First-principles data

- amorphous HfO₂ surface bearing 6.7 OH groups per nm², reaction O-H* + HfCl4 → O-HfCl3* + HCl at a full inhibitor layer of benzotriazole (bound by benzotriazole + OH* → C6H4N3* + H2O; 4.2 per nm²), less one molecule per cell,, 1.19 nm² cell, gas at 10 Pa: transition-state theory on ωB97M-V//r²SCAN+rVV10 (remark: not checked against measurements; an unconfirmed saddle; one patch of a glass that a learned potential made; with estimated vibrations) log10 of the site-normalised net rate (s⁻¹) at 150 °C, parallel reactions not considered 1.6, log10 of the site-normalised net rate (s⁻¹) at 250 °C, parallel reactions not considered 1.4, log10 of the site-normalised net rate (s⁻¹) at 350 °C, parallel reactions not considered 0.9